Calculated properties

A (11-20) slab of Mg₄IrRhGe₂ (space group P-6m2) (slab thickness = 10.7 Å) was studied in HSE06, where its density of states N(E) averaged over approximately EF ± 0.2 eV equals 0.343 states/eV per atom.